First-principles data

compound & space group & system & theory & remark & ²⁷Al isotropic hyperfine coupling constant [MHz] & b(²⁷Al) = (A$_{∥}$ − A$_{iso}$)/2 [MHz] \\
\hline
wurtzite AlN & No. 186 & defect pair of lithium incorporated on the aluminum sublattice and boron incorporated on the aluminum sublattice, charge 0, spin 1, about C1 symmetry, nucleus: Al with 4 N at 1.87 to 1.91 Å, 4.73 Å from the atom with the most spin & PBEsol on HSE06 geometries & the isotropic part lacks core polarization & -9.15 & 0.41 \\